Q: What does r²SCAN molecular dynamics give for the recoil ejection of HfS from the surface of monoclinic HfO2(-111) with oxygen replaced by sulfur at 6.9 per nm², starting from the clean surface (kick along the outward normal to the group HfS as a whole with ligands that it shared with its neighbours, which has 4 Hf-S and 1 S-Hf bonds to the surface and whose Hf lies 1.21 Å below the highest atom, 1.31 nm² cell at 0 K, one trajectory after a recoil of 16.34 eV, the departing fragment being the kicked atoms with any ligands that hung on them, less any that have broken away)?
A: The force opposing the fragment's departure at 14.63 fs is 4.22 eV/Å, the force opposing the fragment's departure at 29.33 fs is 3.32 eV/Å, the force opposing the fragment's departure at 44.66 fs is 2.88 eV/Å, the force opposing the fragment's departure at 58.15 fs is 2.95 eV/Å, the force opposing the fragment's departure at 75.43 fs is 3.62 eV/Å and the force opposing the fragment's departure at 96.43 fs is 4.74 eV/Å.

Q: What does r²SCAN molecular dynamics give for the recoil ejection of ZnBr from the surface of rearranged amorphous InGaZnO4 with OH, then modified by replacing OH with Br (6.9 per nm²) (kick along the outward normal to the group ZnBr as a whole with ligands that it shared with its neighbours, which has 2 Zn-O, 1 Zn-Br, 1 Br-In and 1 Br-Zn bonds to the surface and whose Zn lies 1.66 Å below the highest atom, 1.16 nm² cell at 0 K, one trajectory after a recoil of 4.775 eV, the departing fragment being the kicked atoms with any ligands that hung on them, less any that have broken away) (remark: may be off, as the trajectory didn't conserve energy well; a learned potential made the glass)?
A: The force opposing the fragment's departure at 218.04 fs is 0.95 eV/Å, the force opposing the fragment's departure at 269.03 fs is 0.32 eV/Å, the force opposing the fragment's departure at 326.03 fs is -1.68 eV/Å, the force opposing the fragment's departure at 371.03 fs is 1.52 eV/Å, the force opposing the fragment's departure at 449.03 fs is -0.79 eV/Å and the force opposing the fragment's departure at 524.03 fs is -0.83 eV/Å.

Task: estimate the r²SCAN molecular dynamics result for the recoil ejection of ZnCl from the surface of bare wurtzite ZnO(10-10) after O → 2 Cl substitution at 0.7 nm⁻² (outward-normal kick to the whole ZnCl group incl. shared ligands, 2 Zn-O, 1 Zn-Cl and 1 Cl-Zn bonds to the surface, Zn 1.71 Å below the highest atom, 1.34 nm² cell, 0 K, one trajectory, 7.225 eV recoil, departing fragment = kicked atoms plus ligands that stayed on them, minus any that broke away) (remark: may be off, as the trajectory didn't conserve energy well).
Answer: force opposing the fragment's departure at 202.6 fs 1.73 eV/Å and force opposing the fragment's departure at 271.6 fs 0.82 eV/Å

Task: estimate the r²SCAN molecular dynamics result for the recoil ejection of SiCl from the surface of rearranged form of amorphous Si3N4 with NH2 and NH, then modified (added HCl: 0.9 per nm²) (kick along the outward normal to the group SiCl as a whole, which has 3 Si-N bonds to the surface and whose Si lies 2.31 Å below the highest atom, 1.16 nm² cell at 0 K, one trajectory after a recoil of 31.97 eV, the departing fragment being the kicked atoms with any ligands that hung on them, less any that have broken away) (remark: a learned potential made the glass).
Answer: force opposing the fragment's departure at 44.96 fs 2.22 eV/Å and force opposing the fragment's departure at 52.57 fs 1.56 eV/Å